Computed values

| Crystal | System | Functional | Remark | Result |
|---|---|---|---|---|
| 0.25 ML O(hcp)/Ru(0001)-(2×2) | N atom (bonded to 2 C and Si) of intact adsorbed SiMe3(NMe2), coverage 0.99 per nm² | r2SCAN+rVV10 | - | smallest bond length d(N–C) 1.46 angstrom; max. N-C bond distance 1.47 angstrom; bonded N–Si distance 1.79 angstrom; height along the surface normal, measured from the adsorbate-free slab's topmost heavy atom 1.7 angstrom |
| adsorbate-free (111) surface of CoSi2 with Si/Co/Si as its top three atomic layers | N atom (in C6H18N3Sn; bonded to 2 C and Sn) of reacted Sn(NMe2)4 (split into C6H18N3Sn (on Co and Si) and C2H6N (on Si)), coverage 0.91 per nm² | r2SCAN+rVV10 | other products may be lower | smallest bond length d(N–C) 1.44 angstrom; max. N-C bond distance 1.45 angstrom; bonded N–Sn distance 2.04 angstrom; height along the surface normal, measured from the adsorbate-free slab's topmost heavy atom 3.7 angstrom |
| In2O3(111) (bixbyite, hydroxylated, bridging OH: 3.4 nm⁻²) | N atom (in C6H18HfN3; bonded to 2 C and Hf; accepting an H bond from O; one of 3 alike) of the adsorbed product of the step O-H* + Hf(NMe2)4 → O-Hf(NMe2)3* + HNMe2, coverage 0.56 per nm² | r2SCAN+rVV10 | the product may have lower forms | smallest bond length d(N–C) 1.46 angstrom; max. N-C bond distance 1.47 angstrom; bonded N–Hf distance 2.19 angstrom; acceptor···H separation in the H bond accepted from O–H 1.61 angstrom; height along the surface normal, measured from the adsorbate-free slab's topmost heavy atom 2.0 angstrom |
| clean Mo(110) | N atom (bonded to 2 C and Ti) of intact adsorbed Ti(NMe2)4, coverage 0.89 per nm² | r2SCAN+rVV10 | - | smallest bond length d(N–C) 1.44 angstrom; max. N-C bond distance 1.45 angstrom; bonded N–Ti distance 1.96 angstrom; height along the surface normal, measured from the adsorbate-free slab's topmost heavy atom 4.6 angstrom |